Simulation summary

SiMe4 adsorbed on bare Si0.5Ge0.5(100), with buckled dimers (p(2×2)), coverage 0.82 × 10¹⁴ cm⁻², molecular state by r2SCAN+rVV10 (remark: one random arrangement of the alloy) => shortest nonbonded distance from adsorbate H to surface Si 2.74 Å, largest change in Si-C bond length on adsorption 0.012 Å
isolated system of one neutral cobalt atom and one neutral selenium atom, lowest state found, impact parameter b = 0, vs. E_cm by scalar-relativistic LDA (remark: not checked against measurements) => distance of closest approach (at 1000 eV) 0.562 Å, distance of closest approach (at 3000 eV) 0.3921 Å
EtOH adsorbed on bare wurtzite ZnO(10-10), coverage 0.75 × 10¹⁴ cm⁻², molecular state by rev-vdW-DF2//r2SCAN+rVV10 => adsorption energy (negative if bound) -1.37 eV
nitrogen-on-oxygen substitutional defect in InGaZnO4 (amorphous), oxygen position formerly bound to gallium (1.92 Å) and zinc (1.94, 1.99, 2.06 Å), electron chemical potential at the CBM, atomic references ½N2 and ½O2 by DD-PBE0 (remark: a learned potential made the glass; not checked against measurements, and a related check on crystals missed; a single hole may be bound too weakly; one site in one model) => formation energy (charge 0) 5.00 eV
180° DW on (11-20) in wurtzite-type CdS, a-plane (armchair) inversion domain boundary, -3% basal-plane biaxial strain by r2SCAN+rVV10 (remark: not checked against measurements) => wall energy 174.2 mJ/m², barrier for the whole wall to move one step 130.9 mJ/m², field that removes the barrier for the whole wall to move at 0 K 22 MV/cm, change in polarization across the wall 119.0 μC/cm²
SiH2(NMe2)2 adsorbed on Si(100)-(2×1), with one Cl on each dimer atom, coverage 0.85 per nm², intact by RPBE-D3//r2SCAN+rVV10 (remark: not checked against measurements) => adsorption energy (negative if bound) -0.37 eV
a-SiO2 (4.1 Si-CH3/nm²), MoCl5 adsorbed, 10 Pa gas pressure, 1.45 nm² cell by transition-state theory on HSE06-D3(BJ)//r2SCAN+rVV10 (remark: not checked against measurements; one patch of a glass that a learned potential made; the slab may have a lower form) => log10 of the equilibrium fractional coverage by the intact molecule, ignoring reactions (250 °C) -6.5
aqueous [La(OH)4(H2O)3]⁻ ion, capped trigonal prismatic, singlet by ωB97M-V/SMD//B3LYP-D4 with 12 explicit outer waters => total intrinsic atomic orbital charge on the outer waters -0.66 e
[RuF2(H2O)4]⁰(aq), singlet state, octahedral geometry by ωB97M-V/SMD//B3LYP-D4 with no outer waters => Wiberg bond order from Ru to F 0.34, lowest Wiberg bond order from Ru to water 0.26, highest Wiberg bond order from Ru to water 0.28
gaseous SnH2(OMe), name: dihydrido(methoxo)tin by ωB97X-D3(BJ) => shortest Sn-H distance (center to ligand) 1.716 Å, longest Sn-H distance (center to ligand) 1.727 Å, Sn-O distance 1.969 Å, H-Sn-H angle 112 degrees, smallest H-Sn-O angle 103 degrees, largest H-Sn-O angle 105 degrees
rhombohedral NbLiO3 in R3c, rhombohedral, In substituting for Li (In(Li)) by r2SCAN => unpaired electrons (charge +2) 0.0, unpaired electrons (charge +1) 1
one indium atom incorporated on the nickel sublattice of NiSi at 0.5 Å below the Ni/Si-terminated (111) face, axes chosen so that b < a < c by RPBE on rescaled rev-vdW-DF2 geometries (remark: the same calculation in rev-vdW-DF2 missed its lab check on pure metals; a host atom moved far off its site) => substitution energy (In taken from gaseous InH3 minus 3/2 H2, Ni returned to ferromagnetic solid Ni) -1.08 eV
an O vacancy near the interface of amorphous Al2O3 on amorphous SiO2, 1.2 Å into the amorphous Al2O3 from interface 2, at a site bonded to 2 Al, Fermi level at the VBM of amorphous Al2O3, against O2 molecules by HISS (remark: one site in one model; includes a wider rearrangement of the stack; not converged with the cell's size; a lower structure may be missing; not checked against measurements) => formation energy (charge +2) -0.69 eV
surface-hydroxylated (0001) α-Al2O3 (areal density of bridging OH = 15.3 nm⁻²), Ru atom (in C5H5Ru; bonded to 5 C, and to 3 O of the surface) of the adsorbed product of the step O-H* + RuCp2 → O-Ru(C5H5)* + CpH, coverage 0.73 × 10¹⁴ cm⁻² by r2SCAN ΔSCF on r2SCAN+rVV10 geometries (remark: its lab check passed, but had no case like this; its calibration, in a metal, may not carry over; the product may have lower forms; less sure for a transition metal in a compound) => core-level Ru 3d5/2 binding energy (from the vacuum level of the adsorbate-free surface, calibrated to one measured line) 284.46 eV
rutile TiO2 in P42/mnm, interstitial H next to interstitial H, charge +1, spin 1/2, about C1 symmetry, nucleus: Ti with 6 O at 1.99 to 2.04 Å, with the most spin by r2SCAN on HSE06 geometries (remark: not checked against measurements; this charge is never the stable one) => quadrupole coupling eQVzz/h of ⁴⁷Ti 14.7 MHz
amorphous Si3N4 with 4.3 NH2 and 4.3 NH per 100 Å² of surface, reaction Ru(tmm)(CO)3 → Ru(tmm)(CO)2* + CO (Ru(tmm)(CO)3 = tricarbonyl(trimethylenemethane)ruthenium) at a full inhibitor layer of 1,2,4-triazole (bound by triazole + NH2* → C2H2N3* + NH3; 3.4 per nm²), less one molecule per cell,, slab cell with a surface area of 1.16 nm² by r2SCAN+rVV10 (remark: not checked against measurements; its edge-sharing tetrahedra may be unusually reactive; one patch of a glass that a learned potential made; the slab has a lower form) => transition-state energy (relative to the separated reactants) 1.24 eV, activation barrier (from the adsorbed state) 2.05 eV, shift of the transition-state energy by the inhibitor (inhibited less uninhibited surface, each at its best site) 0.32 eV, reaction energy (from the separated reactants to the adsorbed products) 0.53 eV, reaction energy (from the separated reactants to the separated products) 0.80 eV
a-In-Zn-O (cation ratio In:Zn = 1:3), O atom (neighbours Zn at 1.91 Å (which has 4 O), Zn at 1.95 Å (4 O), Zn at 1.96 Å (5 O), Zn at 2.02 Å (4 O); H at 2.14 Å; 2.14 Å from the defect) at interstitial H (charge 0; as H on metal; nearest metals Zn at 1.7 Å, Zn at 2.0 Å, Zn at 2.2 Å, Zn at 2.7 Å and Zn at 2.8 Å) by HSE06 on r2SCAN geometries (remark: a learned potential made the glass; the structure isn't a minimum in HSE06; this form is never the stable one in HSE06) => isotropic ¹⁷O hyperfine coupling -47.7 MHz, principal ¹⁷O hyperfine value (smallest in size) -33.0 MHz, principal ¹⁷O hyperfine value (middle in size) -33.2 MHz, principal ¹⁷O hyperfine value (largest in size) -77.0 MHz
single Ir adatom at a B-type step on Ir(111) with Ge in every other edge site by r2SCAN+rVV10 (remark: this method missed its lab check on barriers; the adatom is metastable, as it's lower once it enters or rearranges the surface; the added element's arrangement is assumed) => hopping barrier on the upper terrace 0.325 eV, hopping barrier along the step's foot 1.041 eV, Ehrlich-Schwoebel barrier by a hop (descent saddle less terrace saddle) 0.012 eV, Ehrlich-Schwoebel barrier by exchange (descent saddle less terrace saddle) -0.558 eV
the gas-phase reaction InBr3(NCMe) → InBr3 + MeCN, NCMe: acetonitrile by ωB97M-V//PBE0-D3(BJ) (remark: this method missed its lab check) => bond dissociation enthalpy at 298 K 79.3 kJ/mol, Gibbs energy of reaction at 298 K and 1 bar 40 kJ/mol, Gibbs energy of reaction at 500 K and 1 bar 11 kJ/mol, Gibbs energy of reaction at 700 K and 1 bar -18 kJ/mol
molecule of N2 occupying an interstice in an amorphous oxide of In and Ga in the atomic ratio 2:1, charge state 0, molecular N2, neither N atom bonded to a metal by r2SCAN (remark: a learned potential made the glass) => N-N bond length 1.096 Å, highest harmonic wavenumber of the defect's atoms, with the host held 2358 cm-1, mean Bader charge of that N -0.07 e
amorphous-phase Si2N2O, reaction Si-N + HF → Si-F + H-N of one molecule with one Si-N bond, one typical site, r(Si–N) = 1.75 Å, CN of attacked Si = 2 O + 2 N, CN of leaving N = 3 Si, θ(Si–N–Si) = 131°, 132° from the reacting bond by transition-state theory on r2SCAN+rVV10 (remark: not checked against measurements; a learned potential made the glass; rough, as the saddle's unstable mode wasn't resolved; no tunnelling or back reaction) => log10 of the prefactor in s⁻¹ (including the zero-point term, 25 °C) 12.6, log10 of the rate constant in s⁻¹ (once the molecule is beside the bond, 400 °C) 0.0, log10 of the rate per bond in s⁻¹ (in equilibrium with the gas at 1 bar, 400 °C) -4.3, log10 of the prefactor in s⁻¹ (including the zero-point term, 400 °C) 12.1, log10 of the rate constant in s⁻¹ (once the molecule is beside the bond, 900 °C) 5.0, log10 of the rate per bond in s⁻¹ (in equilibrium with the gas at 1 bar, 900 °C) -0.3
displacement of 2 H2O from aqueous [Ru(H2O)6]³⁺ by one C5H7O2⁻ anion to form [Ru(C5H7O2)(H2O)4]²⁺, ligand, in any protonation state: acetylacetonate by PBE0-D3(BJ)/SMD//B3LYP-D4 with no outer waters (remark: the same calculation in ωB97M-V/SMD missed its lab check; the method's mean absolute error on like measurements is 8.8 log units) => log10 of the binding constant at 25 °C 30.6
coherently strained Re on Mo(100) by rev-vdW-DF2 (remark: the same calculation in r2SCAN+rVV10 missed its lab check on wetting) => energy per atom to add monolayer 1 from the unstrained bulk metal (negative if it wets) 0.09 eV, energy per atom to add monolayer 2 from the unstrained bulk metal 0.25 eV, energy per atom to add monolayer 3 from the unstrained bulk metal 0.33 eV, change in surface energy from the first monolayer, against the bulk metal 0.15 J/m², binding energy per atom of the first monolayer against free atoms (positive if bound) 7.99 eV, energy per atom to bury the first monolayer under the substrate's top layer -0.09 eV
gas-phase dissociative ionization e⁻ + AlMe(iPr) → Al(iPr) + CH3⁺ + 2 e⁻ by CCSD(T)//ωB97X-D3(BJ) (remark: not checked against measurements) => thermochemical threshold energy at 0 K 11.66 eV
Ru(CH2CHCHCH) adsorbate on Ru(10-15) by rev-vdW-DF2 => shortest bond from adsorbate Ru to surface Ru 2.47 Å, shortest bond from adsorbate C to surface Ru 2.15 Å, Ru-C bond length within the adsorbate 2.06 Å, C-C bond length within the adsorbate 1.44 Å
gaseous SbMe2Et by PBE0-D3(BJ) => shortest Sb-C distance (centre to ligand) 2.157 Å, longest Sb-C distance (centre to ligand) 2.167 Å, intrinsic atomic orbital charge on the central Sb 0.72 e, Bader charge on the central Sb 1.06 e
monoclinic HfO2 in P2_1/c, monoclinic, Ti substituting for Hf (Ti(Hf)), ground-state configuration in each charge state by r2SCAN (remark: the supercell may bias an open shell's anisotropy; not checked against measurements) => slope of the formation energy with tensile biaxial strain in the (001) plane (charge -1, Fermi level at the valence band top) 15 meV/%, slope of the formation energy with tensile strain under uniaxial stress along [100] (charge -1, Fermi level at the valence band top) -36 meV/%
amorphous In-Zn oxide (In:Zn = 5:1), In atom (bonded to 6 O; 2.71 Å from the defect) at interstitial H (charge -1; as a hydroxyl; nearest metals In at 2.5 Å, In at 2.6 Å, In at 2.6 Å, In at 2.7 Å and In at 3.0 Å) by r2SCAN (remark: such values missed their lab check, which had only other elements; a learned potential made the glass; it may ionize in a larger cell; metals trap two of the electrons, and in HSE06 such forms are almost never as stable as charge +1; includes a lasting rearrangement of the glass) => quadrupole coupling C_Q of ¹¹⁵In -316 MHz, field-gradient asymmetry η 0.61
gas-phase reaction HCl + SiH(OSiH3)3 → H2 + SiCl(OSiH3)3, second reactant: a molecular model of a hydride; surface modeled: silica by transition-state theory with Eckart tunneling on r2SCAN-D4//ωB97X-D3(BJ) (remark: not checked against measurements) => log10 of the rate constant in cm³ molecule⁻¹ s⁻¹ (100 °C, high-pressure limit) -29.9, log10 of the rate constant in cm³ molecule⁻¹ s⁻¹ (200 °C, high-pressure limit) -26.3, log10 of the rate constant in cm³ molecule⁻¹ s⁻¹ (300 °C, high-pressure limit) -24.0, log10 of the rate constant in cm³ molecule⁻¹ s⁻¹ (400 °C, high-pressure limit) -22.3
the aqueous cleavage of the Si-O bond of Si(OSiH3)2(OCH3)-OSiH3 (a cluster model of SiO2) by HF, 3 further explicit waters, etchant at 1 mol/L, associative path by ωB97M-V/C-PCM//B3LYP-D4 (remark: this method missed its lab check; the change with temperature is unreliable) => log10 of the Eyring rate per bond in s⁻¹ (80 °C, 1 mol/L of etchant) 0.5
intermediate in the aqueous cleavage of the Si-F bond of Si(SiH3)3-F (a cluster model of silicon after a halogen's etch) by OH⁻, 3 further explicit waters, etchant at 1 mol/L, associative path; at this point: adduct by ωB97M-V/SMD//B3LYP-D4 => Si-F Wiberg bond order (bond to the leaving group) 0.36, intrinsic atomic orbital charge on the central Si 0.61 e, intrinsic atomic orbital charge on the leaving F -0.69 e, Si-O Wiberg bond order (new bond) 0.46
OH⁻-mediated Si–Sn bond scission in the SiGeSn model cluster SiH3-SnH3 in water, extra explicit waters: 3, etchant: 1 M, mechanism: associative by DLPNO-CCSD(T)/CBS//B3LYP-D4 plus ωB97M-V/SMD solvation (remark: this method missed its lab check; the change with temperature is unreliable) => log10 of the Eyring rate per bond in s⁻¹ (80 °C, 1 mol/L of etchant) 2.8